First-principles data

compound & system & theory & mean q$_{B}$(Ca) [e] & mean q$_{B}$(Zr) [e] & mean q$_{B}$(Hf) [e] & mean q$_{B}$(O) [e] \\
\hline
calcium-doped Hf$_{0.25}$Zr$_{0.75}$O$_{2}$, antipolar orthorhombic phase (Pbca), 3.12% of cation sites doped, 1.56% of oxygen sites vacant as compensation & no applied stress, one SQS realization with cell contents Zr$_{24}$Hf$_{7}$CaO$_{63}$ & r²SCAN+rVV10 & 1.58 & 2.69 & 2.73 & -1.35 \\